First-principles data

Calculations on the gas-phase oxygen atom transfer (OAT) reaction of RhCl(CO) with N2O forming RhOCl(CO) and N2 with ωB97M-V//ωB97X-D3(BJ) (remark: this method missed its lab check on activation energies) yield an activation enthalpy at 298 K relative to the separated reactants on the triplet surface of 91.4 kJ mol⁻¹.
With rev-vdW-DF2, we obtain for the decomposition of surface-bound BHF2 to surface-bound BHF and fluorine adatom on W(110) a r(F···B) of the scissile bond in the transition structure of 1.97 Å, a rigid-slab imaginary frequency at the first-order saddle point, given as a positive number of 280 1/cm, a net Bader charge on the adsorbate in the activated complex of -0.97 e and a ZPE correction to the forward barrier of -0.04 eV.